Calculated properties

We ran PBEsol on Hf2ZrWC4 [C2/m, No. 12] and found that its formation energy is -0.75 eV/atom.
When Ti6CN5 [Cmmm] is calculated with SevenNet-0 (machine-learned potential), the formation energy is -1.66 eV/atom.
We ran PBEsol+D3(BJ) on a two-dimensional structure of InGaSe2 and found that its formation energy is -0.24 eV/atom.
When GaAl4Sb5 [Imm2] is calculated with MACE-MPA-0+D3(BJ) (machine-learned potential), the formation energy is -0.09 eV/atom.
We ran LDA on TaSnSe4 [P2/m] (remark: doubtful: it includes the strain energy of another functional's geometry) and found that its formation energy is -0.53 eV/atom.
When Mo2SSe3 [C2/m, No. 12] is calculated with r²SCAN+rVV10 (remark: doubtful: it includes the strain energy of another functional's geometry), the formation energy is -0.82 eV/atom.
When SrB6 [Pm-3m] is calculated with SCAN (remark: doubtful: it includes the strain energy of another functional's geometry), the formation energy is -0.50 eV/atom. Measurements on it find a formation enthalpy of -50.4 kcal/mol (298 K).
When nickel monosulfide [P4_2/mmc, No. 131] is calculated with PET-OMat-S (machine-learned potential), the formation energy is -0.35 eV/atom. In experiments on NiS (millerite, R3m), the formation enthalpy is -82 kJ/mol (298.15 K).